Simulation summary

* bare W(110), surface W atom (bonded to 10 W, and to Ta of the adsorbate; level with the adsorbate-free surface's top heavy atom) beside reacted TaCl5 (split into Cl4Ta (on W) and Cl (on W)), coverage 0.88 per nm²: r²SCAN+rVV10 (remark: other products may be lower) min. W-W bond distance 2.68 Å, longest W–W bond 3.26 Å, length of the W-Ta bond to the adsorbed species 2.64 Å
* gaseous PH(tBu), name: (tert-butyl)hydridophosphorus: ωB97M-V without VV10//ωB97X-D3(BJ) (remark: not checked against measurements) mean static electronic polarizability ⟨α⟩ 11.8 Å3
* gaseous SbHF, name: fluorohydridoantimony: ωB97X-D3(BJ) zero-point energy 0.203 eV
* anatase TiO2 with 2 V for Ti and 2 N for O in 8 formula units, lowest arrangement found, stress-free, space group P21, the ideal anatase cell's axes a ≤ b: LDA (remark: the same calculation in PBEsol on the r2SCAN+rVV10 structure missed its lab check) optical dielectric constant along the a axis 7.65, electronic dielectric constant ε∞ along b 7.65, ε^∞_cc 6.97
* ruthenium aluminide (Pm-3m), off-center substitutional F at the Ru site: PBEsol + defect scattering theory (remark: not checked against measurements) Δρ0/c in the dilute limit 9.30 μΩ cm per at.%
* α-Al2O3 (R-3c), Cr on Al's site, net spin 1 μB at charge +2 and 2 μB at charge +1: HISS (remark: such values missed their lab check) emission FWHM at 0 K for electron capture in charge state +2 0.79 eV
* SiO2(101) (α-cristobalite, single SiOH: 4.9 nm⁻²), O atom (in C6H18HfN3OZn; bonded to Hf and Zn; accepting an H bond from O) of the adsorbed product of the step Zn-O-H* + Hf(NMe2)4 → Zn-O-Hf(NMe2)3* + HNMe2 (earlier: ZnMe2 binds at O-H and loses Me as CH4, then H2O replaces the grafted group's Me with OH, releasing CH4), coverage 0.61 per nm²: r²SCAN ΔSCF on r²SCAN+rVV10 geometries (remark: not checked against measurements; the product may have lower forms) shift in O 1s core ionisation energy relative to oxygen attached to 2 H in H2O gas -4.37 eV, O 1s initial-state shift vs. O bound to 2 H in H2O(g) -0.57 eV, final-state term of ΔBE(O 1s) vs. gas-phase H2O (reference O bonded to 2 H) -3.80 eV
* homogeneous gas reaction in which MoBr4 oxidatively adds H2 to afford MoH2Br4: PBE0-D3(BJ)//ωB97X-D3(BJ) (remark: the same calculation in ωB97M-V missed its lab check on transition metals' reaction enthalpies) enthalpy of reaction at 298 K 135.3 kJ/mol
* gaseous GeF(NH2)2, name: diamidofluorogermanium: ωB97M-V//ωB97X-D3(BJ) Ge 4p contribution to the hole orbital after ionisation without geometry relaxation 31 %, N 2p contribution to the hole orbital after ionisation without geometry relaxation 29 %, Ge 4s contribution to the hole orbital after ionisation without geometry relaxation 24 %, F 2p contribution to the hole orbital after ionisation without geometry relaxation 7 %, contribution from outside the free atoms' occupied shells to the orbital emptied by vertical ionisation 4 %, root-mean-square radius of the orbital emptied on vertical ionisation 1.7 Å
* bare Si(001)-2×1, band of the umbrella of SiH3 bonded to Si (one mode per cell) at the reacting site after the step Si2H6(g) → Si2H5* + H* (at neighbouring atoms of two dimers in one row (bare Si and bare Ge)), 2.4 nm² cell: rev-vdW-DF2 (remark: the product may have lower forms) ω_harm 825 cm⁻¹
* ZrO2 in the polar orthorhombic Pca2_1 structure with Al replacing 3.12% and Ga replacing 3.12% of the cations, charge-balanced by vacancies on 1.56% of the O sites, stress-free, one quasi-random Zr30AlGaO63 cell, single domain, axis 1 the long one and 3 along the polarization as counted from fluorite: HSE06 (remark: not checked against measurements) stress-form piezoelectric constant (e31) -1.57 C/m², stress-form piezoelectric constant (e32) -1.73 C/m², stress-form piezoelectric constant (e15) -0.25 C/m², stress-form piezoelectric constant (e24) 0.97 C/m²
* nitrogen–niobium neutral-atom pair in isolation, lowest electronic state found, relative to the separate atoms: scalar-relativistic ωB97M-V (remark: not checked against measurements) interatomic potential at 0.45 Å 814.2 eV, interatomic potential at 0.5 Å 605.1 eV, interatomic potential at 0.6 Å 347.7 eV, interatomic potential at 0.7 Å 200.3 eV, interatomic potential at 0.8 Å 112.4 eV, interatomic potential at 0.9 Å 61.35 eV
* bare Mo(110) slab, C atom (bonded to 2 H, N and C; one of 3 alike) of intact adsorbed NEt3, coverage 0.89 per nm²: PBEsol ΔSCF on r²SCAN+rVV10 geometries (remark: not checked against measurements) core-level C 1s binding-energy shift (relative to C bonded to 2 H, N and C in gaseous NEt3, after adding the adsorbate-free surface's work function) -0.61 eV
* the aqueous cleavage of the Si-O bond of SiF3-OAs(OH)2 (a cluster model of arsenic-doped oxide) by HF2⁻, 3 further explicit waters, etchant at 1 mol/L, associative path: ωB97M-V/C-PCM//B3LYP-D4 (remark: this method missed its lab check; the change with temperature is unreliable) decadic logarithm of the Eyring–Polanyi rate per bond in s⁻¹ at 80 °C with etchant at 1 mol dm⁻³ 7.3
* monoclinic arsenic tritelluride, H interstitial defect, with the pure elements as reservoirs: rev-vdW-DF2 with HSE06 band edges (remark: a lower state may be missing; not checked against measurements) formation energy (EF = Eg/2) 0.79 eV, q minimizing the formation energy E_f(q) at EF = Eg/2 above the VBM 1 e
* In adatom on a freestanding InSe monolayer: HSE06 (remark: depends on the cell's size; not checked against measurements) binding energy of the free neutral atom to the sheet (positive if bound) 1.11 eV